When Zn and Zr co-doped wurtzite GaN (25% and 25% of cation sites, respectively) (stress-free, one quasi-random Ga24Zn12Zr12N48 cell, single domain) is calculated with r2SCAN+rVV10 (remark: not checked against measurements), the piezoelectric modulus e<sub>33</sub> is 2.74 C m⁻², the piezoelectric modulus e<sub>31</sub> is -0.57 C m⁻², the piezoelectric modulus e<sub>15</sub> is -0.28 C m⁻² and the effective piezoelectric stress coefficient e<sub>31</sub>,f of a clamped film is -2.20 C m⁻². We ran r2SCAN+rVV10 on the polar Pca2₁ phase of ZrO<sub>2</sub> with 9.38 cat.% Al and 9.38 cat.% V (stress-free, one quasi-random Zr26Al3V3O64 cell, single domain, axis 1 the long one and 3 along the polarization as counted from fluorite) (remark: not checked against measurements; the polar phase is strongly distorted; functionals disagree widely) and found that its piezoelectric modulus e<sub>33</sub> is -1.01 C m⁻². We ran r2SCAN+rVV10 on Hf<sub>0.5</sub>Zr<sub>0.5</sub>O<sub>2</sub>:Sn (Pca2₁, Sn on 6.25% of cation sites) (stress-free, one quasi-random Hf15Zr15Sn2O64 cell, single domain, axis 1 the long one and 3 along the polarization as counted from fluorite) (remark: not checked against measurements) and found that its piezoelectric modulus e<sub>33</sub> is -1.80 C m⁻², its piezoelectric modulus e<sub>31</sub> is -2.17 C m⁻², its piezoelectric modulus e<sub>32</sub> is -1.81 C m⁻², its piezoelectric modulus e<sub>15</sub> is -0.34 C m⁻² and its piezoelectric modulus e<sub>24</sub> is 0.59 C m⁻². We ran HSE06 on HfO<sub>2</sub>:Ce (Pca2₁, Ce on 9.38% of cation sites) (stress-free, one quasi-random Hf29Ce3O64 cell, single domain, axis 1 the long one and 3 along the polarization as counted from fluorite) (remark: not checked against measurements) and found that its piezoelectric modulus e<sub>33</sub> is -1.41 C m⁻², its piezoelectric modulus e<sub>31</sub> is -1.85 C m⁻², its piezoelectric modulus e<sub>32</sub> is -1.39 C m⁻², its piezoelectric modulus e<sub>15</sub> is -0.29 C m⁻² and its piezoelectric modulus e<sub>24</sub> is 0.55 C m⁻². When wurtzite AlN alloyed with Y at 33.3% of the cation sites ((0001) film at 0% biaxial strain, one quasi-random Al32Y16N48 cell, single domain) is calculated with LDA (remark: not checked against measurements), the piezoelectric modulus e<sub>33</sub> is 2.31 C m⁻², the piezoelectric modulus e<sub>31</sub> is -0.86 C m⁻², the piezoelectric modulus e<sub>15</sub> is -0.44 C m⁻² and the effective piezoelectric stress coefficient e<sub>31</sub>,f of a clamped film is -2.21 C m⁻². When polar Pca2₁ Hf<sub>0.5</sub>Zr<sub>0.5</sub>O<sub>2</sub> containing Mg on 3.12% of cation sites together with compensating O-site vacancies on 1.56% of O sites ((001) film at -1% biaxial strain, one quasi-random Zr16Hf15MgO63 cell, single domain, axis 1 the long one and 3 along the polarization as counted from fluorite) is calculated with r2SCAN+rVV10 (remark: not checked against measurements), the piezoelectric modulus e<sub>33</sub> is -1.00 C m⁻², the piezoelectric modulus e<sub>31</sub> is -0.93 C m⁻², the piezoelectric modulus e<sub>32</sub> is -1.57 C m⁻², the piezoelectric modulus e<sub>15</sub> is -0.10 C m⁻² and the piezoelectric modulus e<sub>24</sub> is 0.75 C m⁻². We ran LDA on wurtzite Al<sub>0.75</sub>Sc<sub>0.25</sub>N with Be on 4.17% of the cation sites and O on 4.17% of the anion sites (stress-free, one quasi-random Al34Sc12Be2N46O2 cell, single domain) (remark: not checked against measurements) and found that its piezoelectric modulus e<sub>33</sub> is 2.58 C m⁻², its piezoelectric modulus e<sub>31</sub> is -0.73 C m⁻², its piezoelectric modulus e<sub>15</sub> is -0.27 C m⁻² and its effective piezoelectric stress coefficient e<sub>31</sub>,f of a clamped film is -2.27 C m⁻². We ran LDA on wurtzite GaN alloyed with B at 4.17% of the cation sites ((0001) film at -2% biaxial strain, one quasi-random Ga46B2N48 cell, single domain) (remark: not checked against measurements) and found that its piezoelectric modulus e<sub>33</sub> is 0.56 C m⁻², its piezoelectric modulus e<sub>31</sub> is -0.65 C m⁻², its piezoelectric modulus e<sub>15</sub> is -0.41 C m⁻² and its effective piezoelectric stress coefficient e<sub>31</sub>,f of a clamped film is -0.78 C m⁻².